Calculated properties

crystal & space group & system & method & result \\
\hline
Th2FeB10 & No. 55 & iron-57 Mössbauer spectra & DFT (r2SCAN) & isomer shift against α-iron (Fe) -0.04 mm/s; quadrupole splitting (Fe) 0.47 mm/s; field gradient Vzz (Fe) 2.67 ×10²¹ V/m²; field gradient's asymmetry (Fe) 0.53 \\
LaFeCoC2 & I-4m2 & 57Fe Mössbauer spectrum & DFT (r2SCAN) & isomer shift against α-iron (Fe) -0.08 mm/s; quadrupole splitting (Fe) 0.23 mm/s; field gradient Vzz (Fe) 1.36 ×10²¹ V/m²; field gradient's asymmetry (Fe) 0.00 \\
Ca2FeH6 (dicalcium iron hexahydride) & No. 225 & iron-57 Mössbauer spectra & DFT (r2SCAN) & isomer shift against α-iron (Fe) 0.00 mm/s; quadrupole splitting (Fe) 0.00 mm/s \\
La3FeSn & No. 221 & iron-57 Mössbauer spectra & DFT (r2SCAN) & isomer shift against α-iron (Fe) -0.34 mm/s; quadrupole splitting (Fe) 0.00 mm/s \\
Y2FeCo3Si4 & P-4m2 & 57Fe Mössbauer spectrum & DFT (r2SCAN) & isomer shift against α-iron (Fe) 0.07 mm/s; quadrupole splitting (Fe) -0.15 mm/s; field gradient Vzz (Fe) -0.90 ×10²¹ V/m²; field gradient's asymmetry (Fe) 0.00 \\
CeFeSiN & P4/nmm & 57Fe Mössbauer spectrum & DFT (r2SCAN) & isomer shift against α-iron (Fe) 0.12 mm/s; quadrupole splitting (Fe) -0.42 mm/s; field gradient Vzz (Fe) -2.49 ×10²¹ V/m²; field gradient's asymmetry (Fe) 0.00; spin moment in atomic sphere (Fe) 2.26 μB \\
TaMnFeSi & F-43m & 57Fe Mössbauer spectrum & DFT (r2SCAN) & isomer shift against α-iron (Fe) 0.13 mm/s; quadrupole splitting (Fe) 0.00 mm/s \\
FeAsS (iron sulfarsenide) & No. 14 & iron-57 Mössbauer spectra & DFT (r2SCAN) & isomer shift against α-iron (Fe) 0.20 mm/s; quadrupole splitting (Fe) -0.98 mm/s; field gradient Vzz (Fe) -5.84 ×10²¹ V/m²; field gradient's asymmetry (Fe) 0.26 \\